Computed values

## BaPdSiGe2 [Fmm2]
DFT-r2SCAN results
density of electronic states g(E) within roughly 0.4 eV on either side of the Fermi level: 0.346 states/eV per atom

## rock-salt InN
DFT-PBEsol results
density of electronic states g(E) within roughly 0.4 eV on either side of the Fermi level: 0.144 states/eV per atom
largest normal-mode wavenumber at the simulation cell's Brillouin-zone center: 476.4 cm-1

## Ge2Pt [Fm-3m]
rMS-RPBEl results
remark: doubtful
density of electronic states g(E) within roughly 0.4 eV on either side of the Fermi level: 0.373 states/eV per atom

## OV2Zr [Cmmm]
DFT-HSE06 results
remark: doubtful: it relaxed to a cell whose proportions differ from the given one's by over 8%
density of electronic states g(E) within roughly 0.4 eV on either side of the Fermi level: 0.404 states/eV per atom
spin polarization near the Fermi level: -0.16 %
max. atomic spin moment m_s: 0.642 μB

## CPb5SiSn [I-4]
AM05 results
density of electronic states g(E) within roughly 0.4 eV on either side of the Fermi level: 0.282 states/eV per atom

## Br4Cu2Fe [I-42m]
DFT (LDA) results
density of electronic states g(E) within roughly 0.4 eV on either side of the Fermi level: 0.487 states/eV per atom
max. atomic spin moment m_s: 3.228 μB

## SnZn2Zr3 [P4/mmm]
DFT-HSE06 results
density of electronic states g(E) within roughly 0.4 eV on either side of the Fermi level: 0.602 states/eV per atom

## O7Sc2Sr3 [I4/mmm], lattice parameters set to Ba3Sc2O7 values
DFT-HSE06 results
density of electronic states g(E) within roughly 0.4 eV on either side of the Fermi level: 0.733 states/eV per atom